DFT results

- a-InGaZnO4 (low density, 4.75 g/cc), O atom (neighbours Ga at 1.83 Å (which has 4 O), Zn at 1.98 Å (4 O), In at 2.18 Å (3 O); 3.72 Å from the defect) at an O vacancy (charge 0; the missing O was bonded to 3 In; nearest metals In at 1.9 Å, In at 2.0 Å, In at 3.0 Å, Zn at 3.3 Å and In at 3.6 Å), 1 eV broadening, energy scale calibrated to ZnO's measured peak: r²SCAN with a full core hole (remark: not checked against measurements; a learned potential made the glass) O K-edge σ_abs at peak 1 of 3 0.95 Mb, O K-edge XAS intensity at the top of peak 2 of 3 (as a cross section) 0.78 Mb, O K-edge XAS peak height (absolute cross section, 3rd of 3 peaks) 0.50 Mb